PtCo5 in #65; PET-OMat-S (machine-learned potential); bulk modulus 154 GPa
Al3P2As in Imm2; GFN1-xTB (tight binding); bulk modulus 69 GPa